Calculated properties

BaMgSi [P4/nmm] (temperature: 300) was studied in PET-OMAD, anharmonic (SCPH), static frequency at 300 K, on a structure that the potential relaxed and DFT didn't, where its static frequency of the lowest-lying zone-centre optic mode at 300 K by SCPH with a machine-learning interatomic potential equals 72 1/cm.
Within PET-OMAD, anharmonic (SCPH), static frequency at 300 K (on a structure that the potential relaxed and DFT didn't), LiGe2SbTe4 [Cm] (temperature: 300) is found to have a static frequency of the lowest-lying zone-centre optic mode at 300 K by SCPH with a machine-learning interatomic potential of 37 1/cm.
SrAlSbTe [P3m1] (temperature: 300) was studied in PET-OMAD, anharmonic (SCPH), static frequency at 300 K, on a structure that the potential relaxed and DFT didn't, where its static frequency of the lowest-lying zone-centre optic mode at 300 K by SCPH with a machine-learning interatomic potential equals 52 1/cm.
K2SnSeO6 [Fm-3m] (temperature: 300) was studied in PET-OMat, anharmonic (SCPH), static frequency at 300 K, on a structure that the potential relaxed and DFT didn't, where its static frequency of the lowest-lying zone-centre optic mode at 300 K by SCPH with a machine-learning interatomic potential equals 78 1/cm.
Within PET-OMAD, anharmonic (SCPH), static frequency at 300 K (on a structure that the potential relaxed and DFT didn't), PbHgF4 [R-3m] (temperature: 300) is found to have a static frequency of the lowest-lying zone-centre optic mode at 300 K by SCPH with a machine-learning interatomic potential of 47 1/cm.
PbCl2 [Fm-3m] (temperature: 300) was studied in PET-OMAD, anharmonic (SCPH), static frequency at 300 K (on a structure that the potential relaxed and DFT didn't), where its static frequency of the lowest-lying zone-centre optic mode at 300 K by SCPH with a machine-learning interatomic potential equals 70 1/cm.
Na2Sb(AsF6)F6 [P312] (temperature: 300) was studied in PET-MAD, anharmonic (SCPH), static frequency at 300 K, on a structure that the potential relaxed and DFT didn't, where its static frequency of the lowest-lying zone-centre optic mode at 300 K by SCPH with a machine-learning interatomic potential equals 45 1/cm.
RaPb2F6 [Immm] (temperature: 300) was studied in PET-MAD, anharmonic (SCPH), static frequency at 300 K, on a structure that the potential relaxed and DFT didn't, where its static frequency of the lowest-lying zone-centre optic mode at 300 K by SCPH with a machine-learning interatomic potential equals 40 1/cm.
PbICl [Pnma] (temperature: 300) was studied in PET-OMAD, anharmonic (SCPH), static frequency at 300 K (on a structure that the potential relaxed and DFT didn't), where its static frequency of the lowest-lying zone-centre optic mode at 300 K by SCPH with a machine-learning interatomic potential equals 17 1/cm.
CsCd4P3 [P4/mmm] (temperature: 300) was studied in PET-OMAD, anharmonic (SCPH), static frequency at 300 K (on a structure that the potential relaxed and DFT didn't), where its static frequency of the lowest-lying zone-centre optic mode at 300 K by SCPH with a machine-learning interatomic potential equals 38 1/cm.
NaBe4P3 [P4/mmm] (temperature: 300) was studied in PET-MAD, anharmonic (SCPH), static frequency at 300 K, on a structure that the potential relaxed and DFT didn't, where its static frequency of the lowest-lying zone-centre optic mode at 300 K by SCPH with a machine-learning interatomic potential equals 80 1/cm.
PbBr2 [P321] (temperature: 300) was studied in PET-OMAD, anharmonic (SCPH), static frequency at 300 K (on a structure that the potential relaxed and DFT didn't), where its static frequency of the lowest-lying zone-centre optic mode at 300 K by SCPH with a machine-learning interatomic potential equals -10 1/cm.
CsRbI2 [R-3m] (temperature: 300) was studied in PET-OMAD, anharmonic (SCPH), static frequency at 300 K (on a structure that the potential relaxed and DFT didn't), where its static frequency of the lowest-lying zone-centre optic mode at 300 K by SCPH with a machine-learning interatomic potential equals 40 1/cm.
Sr3ThN3H [Pm-3m] (temperature: 300) was studied in PET-OMat, anharmonic (SCPH), static frequency at 300 K, on a structure that the potential relaxed and DFT didn't, where its static frequency of the lowest-lying zone-centre optic mode at 300 K by SCPH with a machine-learning interatomic potential equals -80 1/cm.
AgF [Fm-3m] (temperature: 300) was studied in PET-MAD, anharmonic (SCPH), static frequency at 300 K (on a structure that the potential relaxed and DFT didn't), where its static frequency of the lowest-lying zone-centre optic mode at 300 K by SCPH with a machine-learning interatomic potential equals 167 1/cm.
TlBiF4 [P4/mmm] (temperature: 300) was studied in PET-OMAD, anharmonic (SCPH), static frequency at 300 K (on a structure that the potential relaxed and DFT didn't), where its static frequency of the lowest-lying zone-centre optic mode at 300 K by SCPH with a machine-learning interatomic potential equals 43 1/cm.
Within PET-OMAD, anharmonic (SCPH), static frequency at 300 K (on a structure that the potential relaxed and DFT didn't), CsGeI3 [Pm-3m] (temperature: 300) is found to have a static frequency of the lowest-lying zone-centre optic mode at 300 K by SCPH with a machine-learning interatomic potential of -8 1/cm.
CaCuInP2 [P3m1] (temperature: 300) was studied in PET-MAD, anharmonic (SCPH), static frequency at 300 K, on a structure that the potential relaxed and DFT didn't, where its static frequency of the lowest-lying zone-centre optic mode at 300 K by SCPH with a machine-learning interatomic potential equals 65 1/cm.
Within PET-OMAD, anharmonic (SCPH), static frequency at 300 K, on a structure that the potential relaxed and DFT didn't, Zr2Rh [P6222] (temperature: 300) is found to have a static frequency of the lowest-lying zone-centre optic mode at 300 K by SCPH with a machine-learning interatomic potential of 39 1/cm.
KCdF3 [R-3c] (temperature: 300) was studied in PET-OMAD, anharmonic (SCPH), static frequency at 300 K (on a structure that the potential relaxed and DFT didn't), where its static frequency of the lowest-lying zone-centre optic mode at 300 K by SCPH with a machine-learning interatomic potential equals 29 1/cm.
Within PET-MAD, anharmonic (SCPH), static frequency at 300 K, on a structure that the potential relaxed and DFT didn't, ThMgSbN [P4/nmm] (temperature: 300) is found to have a static frequency of the lowest-lying zone-centre optic mode at 300 K by SCPH with a machine-learning interatomic potential of 45 1/cm.
RbSn3SbTe5 [Cm] (temperature: 300) was studied in PET-OMAD, anharmonic (SCPH), static frequency at 300 K (on a structure that the potential relaxed and DFT didn't), where its static frequency of the lowest-lying zone-centre optic mode at 300 K by SCPH with a machine-learning interatomic potential equals 14 1/cm.
Within PET-OMAD, anharmonic (SCPH), static frequency at 300 K (on a structure that the potential relaxed and DFT didn't), AgSn2SbTe4 [Cmmm] (temperature: 300) is found to have a static frequency of the lowest-lying zone-centre optic mode at 300 K by SCPH with a machine-learning interatomic potential of 32 1/cm.
Within PET-OMAD, anharmonic (SCPH), static frequency at 300 K, on a structure that the potential relaxed and DFT didn't, Y2O2Se [P-3m1] (temperature: 300) is found to have a static frequency of the lowest-lying zone-centre optic mode at 300 K by SCPH with a machine-learning interatomic potential of 134 1/cm.